{"formula": "gaseous SF3Br", "case": "name: bromotrifluorosulfur", "xc": "ωB97X-D3(BJ)", "shortest center-to-ligand S-F distance [Å]": 1.569, "max. central atom-ligand distance d(S-F) [Å]": 1.668, "S–Br separation [Å]": 2.178, "narrowest Br–S–F angle [degrees]": 89, "largest Br–S–F bond angle [degrees]": 104, "θ_min(F–S–F) [degrees]": 87}